First-principles data

Rb₃AuO [Cmcm, no. 63] / hybrid DFT (HSE06) / computed Eg 1.40 eV
Lu₂Se₃ [P2₁/m, no. 11] / r2SCAN+rVV10 / net magnetization 0.00 Bohr magnetons per atom
C₃H₇O₃Br [P1, no. 1] / DFT (r2SCAN) / atomic volume 11.9 Å³ per atom
CaMgAg [Pnma, no. 62] / DFT (r2SCAN) / formation enthalpy -0.27 eV/atom
LiSi₂B [P2₁2₁2₁, no. 19], non-spin-polarized / DFT (r2SCAN) / atomic volume 13.1 Å³ per atom
CsLaFeI7 [R3m] / DFT (PBE) / net magnetization 0.00 Bohr magnetons per atom
EuHgGeSe₄ [Ama2, no. 40] / r2SCAN+rVV10 / mass density 6.54 g/cm3 / energy relative to competing phases -10 meV atom⁻¹ / E_coh 3.47 eV/atom [experiment: density 6.606 g/cm³ (orthorhombic, calculated from X-ray cell)]
CoPt₂Se₄ [Fd3̄m, no. 227], double counting: fixed, kelvin: 600 / PBEsol+DMFT at 600 K with a fixed double counting / proportion of states on the magnetic ions at the poorer edge of the DMFT band gap, defined as 0 if the gap is absent or set by a broad band 0.0 %